Computed values

r²SCAN+rVV10 run on La4SiSI2 [P2/m] finished: D(E_F) with spin-orbit interaction = 0.39 per eV per atom
r²SCAN+rVV10 run on ordered FrBr0.5Cl3.5 [I4/mmm, no. 139] finished: energy above the ground-state hull = 40 meV/atom, density = 3.99 g/cm3, DFT+SOC formation energy = -1.053 eV per atom
r²SCAN run on Y4Ag3Al [P4/mmm, no. 123] finished: nearest-neighbour Y–Ag distance = 3.13 Å, nearest-neighbour Y–Al distance = 3.14 Å
r²SCAN run on YAuZn [P63/mmc] finished: g(E_F) = 0.64 per eV per atom
r²SCAN run on Eu(CH3ON)2(HCO2)3 [C2, no. 5] finished: net magnetization = 0.27 T
r²SCAN+rVV10 run on C12H16Cl3N8Ru [C2/c, no. 15] finished: computed smallest direct gap = 0.65 eV
r²SCAN run on ScCoB4 [Pbam, no. 55] finished: Sc 3d electron count per atom (filled states) = 1.8, occupied Sc 3d band center relative to the Fermi level = -3.78 eV, Co 3d electron count per atom (filled states) = 7.7, occupied Co 3d band center relative to the Fermi level = -2.61 eV, B 2p electron count per atom (filled states) = 2.6, occupied B 2p band center relative to the Fermi level = -5.14 eV
r²SCAN run on Y4CNSe2 [P2/m, no. 10] finished: principal component of the electric field gradient at the carbon site = 0.23 ×10²¹ V/m², C-site field-gradient asymmetry parameter = 0.76, principal component of the electric field gradient at the nitrogen site = -0.33 ×10²¹ V/m², N-site field-gradient asymmetry parameter = 0.21, N quadrupolar coupling constant C_Q (absolute value) = 0.162 MHz, N NQR frequency ν_NQR (highest line) = 0.130 MHz
r²SCAN run on HfIrPdAl [F-43m, no. 216] finished: unscreened Drude ħω_p = 4.99 eV, lowest volume plasmon energy E_p = 16.20 eV, solar absorptivity of the opaque material = 45 %, T_vis of a 10 nm film = 43 %, mean imaginary part of the interband dielectric function from 800 to 2500 nm = 33
r²SCAN run on Pd8Al2Sn [C2/m] finished: (ρλ)_max (worst transport axis) = 15.0 ×10⁻¹⁶ Ω m²
r²SCAN run on VRh3Al2 [P4/mmm, no. 123] finished: (ρλ)_max (worst transport axis) = 23.3 ×10⁻¹⁶ Ω m²
r²SCAN run on Sr3Cu2In9 [Immm, no. 71] finished: CIE L* = 83, CIELAB red-green coordinate a* = 0.00, yellowness (b*) = -2, chroma C* = 2
r²SCAN+rVV10 run on HgGaSbTe [R3m, no. 160] finished: occupied Te 5p band center relative to the Fermi level = -2.73 eV
r²SCAN run on KNaBi2Ti4O12 [Amm2, no. 38] finished: electron effective mass along the b axis = 0.79 mₑ, effective mass of electrons along the crystallographic a axis = 0.79 mₑ
r²SCAN shifted to the HSE06 gap run on AgVTeO6 [P-31c, no. 163] finished: ordinary refractive index at 589 nm = 3.32, n (E ∥ c, λ = 589 nm) = 3.57
r²SCAN run on ordered Sr0.75Ca0.25Ag [Pm, no. 6] finished: average atomic basin volume of strontium from Bader analysis = 23.0 Å³, average atomic basin volume of calcium from Bader analysis = 17.4 Å³, average atomic basin volume of silver from Bader analysis = 39.1 Å³
r²SCAN run on NaPb2IrO6 [R3, no. 146] finished: (ρλ)_max (worst transport axis) = 343 ×10⁻¹⁶ Ω m²
r²SCAN run on SrNi2Ga2 [Fddd, no. 70] finished: nearest-neighbour Ni–Ga distance = 2.35 Å, nearest-neighbour Sr–Ni distance = 3.21 Å
GW (G0W0 from r²SCAN) run on BaCaGe [Pnma, no. 62] finished: computed band-gap energy = 0.76 eV
r²SCAN run on Pd5In [C2/m, no. 12] finished: average volume per atom = 15.6 Å³ per atom
r²SCAN+rVV10 run on BaLaCuTe3 [Pnma, no. 62] finished: incompressibility = 37 GPa
r²SCAN+rVV10 run on Cd2PdCl8 [C2/m, no. 12] finished: effective mass of holes in a direction inclined at 26° to [101] = 3.5 mₑ, hole effective mass along [010] = 4.1 mₑ, effective mass of holes in a direction inclined at 13° to [10−1] = 17 mₑ
r²SCAN run on Zr2Pt9Bi [P4/mmm] finished: reflection dip wavelength λ_dip = 530 nm, R_min at the reflectivity dip = 55 %
r²SCAN+rVV10 shifted to the HSE06 gap run on ZnAu2(CN)8·8H2O [P-1, no. 2] finished: lowest photon energy with direct absorption coefficient α_dir ≥ 1 μm⁻¹ = 6.04 eV, computed optical absorption onset relative to E_g = 0.49 eV, lowest photon energy with direct absorption coefficient α_dir ≥ 10 μm⁻¹ = 6.32 eV, direct contribution to the absorption coefficient at 589 nm = 0.00 per μm, ideal solar cell efficiency for a 0.5 μm thick absorber with direct absorption only = 0.0 %
r²SCAN+rVV10 shifted to the HSE06 gap run on Cs2AuPS4 [Pbcm] finished: real part of the refractive index for E ∥ a at 589 nm = 2.03, refractive index at 589 nm for light polarized along b = 2.27, n (E ∥ c, λ = 589 nm) = 2.15
r²SCAN+U run on ferric phosphate [P63mc, no. 186] finished: nearest-neighbour P–O distance = 1.52 Å, nearest-neighbour Fe–O distance = 1.85 Å
r²SCAN run on LiHgGaF6 [P-31c, no. 163] finished: energy above the ground-state hull = 0.0 meV/atom, energy of cohesion = 3.68 eV per atom, density = 5.88 g/cm3, DFT+SOC formation energy = -2.544 eV per atom
r²SCAN run on La2PdPt [Amm2, no. 38] finished: Pt 5d electron count per atom (filled states) = 8.9, occupied Pt 5d band center relative to the Fermi level = -3.43 eV
r²SCAN run on HfZr2Ge2 [P4/mbm, no. 127] finished: real part of the dielectric function at 633 nm = 7.1, imaginary permittivity ε″ at 633 nm = 16
r²SCAN+rVV10 run on Tl4PaS4 [C2/m, no. 12] finished: electron effective mass along the b axis = 0.70 mₑ, m_e* at 18° from a = 1.2 mₑ, electron effective mass at 18° from c* = 2.4 mₑ
r²SCAN+U+rVV10 run on Ag3FeBr6 [P21, no. 4] finished: Ag 4d electron count per atom (filled states) = 9.9, barycentre of the filled part of the Ag 4d band referenced to the valence band edge E_v = -2.78 eV, Fe 3d electron count per atom (filled states) = 6.0, barycentre of the filled part of the Fe 3d band referenced to the valence band edge E_v = -6.51 eV, Br 4p electron count per atom (filled states) = 5.5, barycentre of the filled part of the Br 4p band referenced to the valence band edge E_v = -2.81 eV
r²SCAN run on Ni2CuIn [Pmmn, no. 59] finished: imaginary part of the interband dielectric function at 0.5 eV = 31, imaginary part of the interband dielectric function at 0.75 eV = 29, imaginary part of the interband dielectric function at 1 eV = 23, imaginary part of the interband dielectric function at 1.25 eV = 20, imaginary part of the interband dielectric function at 1.5 eV = 19, imaginary part of the interband dielectric function at 2 eV = 16